Computed values

We ran HSE03+SOC on CoIrRuNb (Pmmm) (-0.8% (001) biaxial strain) and found that its DOS within ~0.2 eV of EF is 0.517 states/eV per atom, its average Fermi velocity is 5.395 10⁵ m/s, its strain energy is 2.868 meV per atom and its mean in-plane stress σ∥ (positive = tensile) is -4.295 GPa. When AlCu2Ni2 (I4/mmm) (biaxially strained by +2% in the (001) plane, cell otherwise fixed) is calculated with DFT (r2SCAN), the DOS within ~0.2 eV of EF is 0.440 states/eV per atom, the strain energy is 10.09 meV per atom and the mean in-plane stress σ∥ (positive = tensile) is 6.764 GPa. When PtV7 (Im-3m) is calculated with WC, the DOS within ~0.2 eV of EF is 0.973 states/eV per atom. When AuCoSr2P2 (P-6m2) is calculated with WC, the DOS within ~0.2 eV of EF is 0.562 states/eV per atom. When WTa3 (P2/m) is calculated with WC, the DOS within ~0.2 eV of EF is 1.016 states/eV per atom and the average Fermi velocity is 4.848 10⁵ m/s. We ran hybrid DFT (HSE06) on L12 Ni3Ge (Pm-3m) (-4.5% biaxial strain in the (111) plane) (remark: doubtful: the average over energy may be far from the value at the Fermi level itself, and can even change the other way) and found that its DOS within ~0.2 eV of EF is 0.307 states/eV per atom. When Zn2CuAl (Cmmm) is calculated with r²SCAN+SOC, the DOS within ~0.2 eV of EF is 0.265 states/eV per atom and the average Fermi velocity is 10.69 10⁵ m/s. We ran PBEsol+SOC on GaLuY2O (P4/mmm) (at a pressure of 15 GPa) and found that its DOS within ~0.2 eV of EF is 0.447 states/eV per atom. We ran DFT-PBEsol on InCu2Pt (P4/mmm) and found that its DOS within ~0.2 eV of EF is 0.383 states/eV per atom, its average Fermi velocity is 6.995 10⁵ m/s, its Voigt–Reuss–Hill shear modulus is 52.82 GPa, its aggregate Young's modulus Y (VRH) is 143.2 GPa, its c11 is 225.9 GPa and its c12 is 143.3 GPa. When Al2Sr (P6/mmm) is calculated with DFT-PBEsol, the DOS within ~0.2 eV of EF is 0.532 states/eV per atom, the average Fermi velocity is 6.288 10⁵ m/s, the intraband plasma frequency ωp (isotropic average) is 4.936 eV, the ωp (basal plane) is 4.183 eV, the intraband plasma frequency ωp (E ∥ c) is 6.173 eV and the bulk resistivity × MFP, directional mean is 13.80 10⁻¹⁶ Ω m². When Mo2RuNb (P4/mmm) is calculated with DFT (r2SCAN), the DOS within ~0.2 eV of EF is 1.042 states/eV per atom and the average Fermi velocity is 3.881 10⁵ m/s. We ran HSEsol on Mo3TiCN3 (Pm-3m) (keeping the TiNb3CN3 lattice) and found that its DOS within ~0.2 eV of EF is 0.490 states/eV per atom. When Al2PtTi (P4/mmm) is calculated with mBEEF, the DOS within ~0.2 eV of EF is 0.473 states/eV per atom and the average Fermi velocity is 5.075 10⁵ m/s. We ran mTASK on CrB-type tantalum monoboride (under uniaxial strain of +1.5% in the [001] direction) and found that its DOS within ~0.2 eV of EF is 0.181 states/eV per atom and its average Fermi velocity is 7.227 10⁵ m/s. When YMn2GeSi (I4mm) is calculated with DFT (r2SCAN), the DOS within ~0.2 eV of EF is 0.513 states/eV per atom, the spin polarization near EF is -36.75 % and the maximum local spin moment is 2.392 μB. We ran DFT-PBEsol on Cu (copper) (+1% (110) biaxial strain) and found that its DOS within ~0.2 eV of EF is 0.301 states/eV per atom, its average Fermi velocity is 10.83 10⁵ m/s, its intraband plasma frequency ωp (isotropic average) is 9.028 eV, its bulk resistivity × MFP, directional mean is 6.571 10⁻¹⁶ Ω m², its strain energy is 2.217 meV per atom and its mean in-plane stress σ∥ (positive = tensile) is 2.957 GPa. As measured, unstrained Cu (Fm-3m) has a plasma energy of 9.3 eV (bulk). We ran rMS-RPBEl on AlCu6Zr (P4/mmm) (keeping the ZrNi6Al lattice) and found that its DOS within ~0.2 eV of EF is 0.509 states/eV per atom. When Heusler InNi2Ti is calculated with HSE03, the DOS within ~0.2 eV of EF is 0.656 states/eV per atom and the average Fermi velocity is 3.804 10⁵ m/s. When ZnLa (Pm-3m) (keeping the LuZn lattice) is calculated with BLYP, the DOS within ~0.2 eV of EF is 0.870 states/eV per atom and the average Fermi velocity is 5.491 10⁵ m/s. When Cd5Se4Te (I4/mmm) is calculated with DFT-PBEsol, the DOS within ~0.2 eV of EF is 0.272 states/eV per atom, the Voigt–Reuss–Hill shear modulus is 29.46 GPa, the aggregate Young's modulus Y (VRH) is 77.06 GPa, the c11 is 104.3 GPa, the c12 is 57.40 GPa and the c13 is 41.52 GPa. We ran r²SCAN+rVV10 on Ge2Te3 (R-3m) and found that its DOS within ~0.2 eV of EF is 0.528 states/eV per atom. When 3R-TaS2 (R3m) (-1% biaxial strain in the (0001) plane) is calculated with optB88-vdW, the DOS within ~0.2 eV of EF is 0.788 states/eV per atom, the average Fermi velocity is 2.561 10⁵ m/s, the strain energy is 3.481 meV per atom and the mean in-plane stress σ∥ (positive = tensile) is -2.669 GPa. When PtTi3Hf2 (R-3m) is calculated with DFT-PBEsol, the DOS within ~0.2 eV of EF is 1.263 states/eV per atom, the Voigt–Reuss–Hill shear modulus is 55.71 GPa, the aggregate Young's modulus Y (VRH) is 148.1 GPa, the c11 is 203.2 GPa, the c12 is 90.48 GPa and the c13 is 120.1 GPa. When InSc2Mg (P4/mmm) is calculated with DFT (LDA), the DOS within ~0.2 eV of EF is 0.913 states/eV per atom and the average Fermi velocity is 2.626 10⁵ m/s.